Calculated properties

MS2 gives CaZnSn in P6_3mc (pressure: 0.5 GPa) an electronic DOS in a window of about ±0.2 eV centered on the Fermi energy of 0.123 states/eV per atom.

r2SCAN+SOC gives AgIn5 in P-62m an electronic DOS in a window of about ±0.2 eV centered on the Fermi energy of 0.418 states/eV per atom.

DFT (LDA) gives LaTi2Si2N in I4/mmm (lattice fixed to that of LaRu2Si2N) an electronic DOS in a window of about ±0.2 eV centered on the Fermi energy of 1.051 states/eV per atom.

DFT-PBEsol predicts that Ta2Mo3Ni in R-3m has an electronic DOS in a window of about ±0.2 eV centered on the Fermi energy of 1.205 states/eV per atom, a shear modulus (VRH average) of 76.93 GPa, an E_Hill of 209.0 GPa, a second-order elastic constant C11 of 369.2 GPa, a second-order elastic constant C12 of 219.7 GPa and a second-order elastic constant C13 of 156.8 GPa.

r2SCAN+SOC gives CrMo3Ru2 in R-3m ((11-20) plane strained biaxially by +2.4%, remaining dimensions unchanged) (remark: doubtful) an electronic DOS in a window of about ±0.2 eV centered on the Fermi energy of 0.672 states/eV per atom.

r2SCAN+D3(BJ) predicts that Sc3WO in Pm-3m (lattice fixed to that of Sc3NbO) has an electronic DOS in a window of about ±0.2 eV centered on the Fermi energy of 0.611 states/eV per atom.

DFT (LDA) predicts that WTiMo2C4 in Pmm2 has an electronic DOS in a window of about ±0.2 eV centered on the Fermi energy of 0.550 states/eV per atom.

DFT-HSE06 gives Co3CuN in Pm-3m an electronic DOS in a window of about ±0.2 eV centered on the Fermi energy of 0.135 states/eV per atom, a spin polarisation near the Fermi level of -35.26 % and a maximum atom-resolved spin moment of 1.902 μB.

r2SCAN+SOC predicts that Rh2Sn3Pb in Fmm2 (pressure: 6 GPa) has an electronic DOS in a window of about ±0.2 eV centered on the Fermi energy of 0.368 states/eV per atom.

DFT-HSE06 gives MnFe2Al3 in P4/mmm (at 12 GPa) an electronic DOS in a window of about ±0.2 eV centered on the Fermi energy of 0.302 states/eV per atom and a spin polarisation near the Fermi level of -24.23 %.

SCAN+rVV10 predicts that Sc6Ga2C in Fm-3m (on the lattice of Sc6Ga2O) (remark: doubtful: the average over energy may be far from the value at the Fermi level itself, and can even change the other way) has an electronic DOS in a window of about ±0.2 eV centered on the Fermi energy of 0.791 states/eV per atom.

DFT-HSE06 predicts that IrRu in I4_1/amd has an electronic DOS in a window of about ±0.2 eV centered on the Fermi energy of 0.695 states/eV per atom and an average Fermi velocity of 7.767 10⁵ m/s.

DFT-r2SCAN gives Ag2HgPbS2Se2 in Fmm2 an electronic DOS in a window of about ±0.2 eV centered on the Fermi energy of 0.124 states/eV per atom.

r2SCAN+SOC predicts that In4N3As in Pm (on the lattice of In4N3P) has an electronic DOS in a window of about ±0.2 eV centered on the Fermi energy of 0.075 states/eV per atom.

DFT-PBEsol predicts that Sn3Ge4C in P3m1 has an electronic DOS in a window of about ±0.2 eV centered on the Fermi energy of 0.132 states/eV per atom.

DFT-PBEsol predicts that LaAlSn2 in P-3m1 has an electronic DOS in a window of about ±0.2 eV centered on the Fermi energy of 0.422 states/eV per atom.

DFT-r2SCAN gives CaCo2O6 in P-31m (under uniaxial strain of +0.75% in the [11-20] direction) (remark: doubtful: the cells may differ in a second way, such as a distortion that only some of them made, so their differences needn't come from the stated change) an electronic DOS in a window of about ±0.2 eV centered on the Fermi energy of 0.536 states/eV per atom and an E(ε) − E(0) of 0.133 meV per atom.

DFT-r2SCAN gives TiNbAgAl5 in P4/mmm an electronic DOS in a window of about ±0.2 eV centered on the Fermi energy of 0.704 states/eV per atom.

DFT (LDA) predicts that W2IrRu in I4/mmm has an electronic DOS in a window of about ±0.2 eV centered on the Fermi energy of 0.756 states/eV per atom and an average Fermi velocity of 6.199 10⁵ m/s.

optB88-vdW gives Ba2MgIn3 in Cm (at 0.5 GPa) an electronic DOS in a window of about ±0.2 eV centered on the Fermi energy of 0.570 states/eV per atom.

DFT (LDA) predicts that Ti5Rh3 in Im-3m has an electronic DOS in a window of about ±0.2 eV centered on the Fermi energy of 1.020 states/eV per atom.

r2SCAN+SOC gives ScPtP in P-6m2 an electronic DOS in a window of about ±0.2 eV centered on the Fermi energy of 0.378 states/eV per atom and an average Fermi velocity of 5.385 10⁵ m/s.

AM05 predicts that LiRh2Ge in Fm-3m (lattice fixed to that of LiCu2Ge) has an electronic DOS in a window of about ±0.2 eV centered on the Fermi energy of 0.249 states/eV per atom and an average Fermi velocity of 8.602 10⁵ m/s.

TPSS predicts that CaZrZnGa in F-43m has an electronic DOS in a window of about ±0.2 eV centered on the Fermi energy of 0.775 states/eV per atom and an average Fermi velocity of 3.314 10⁵ m/s.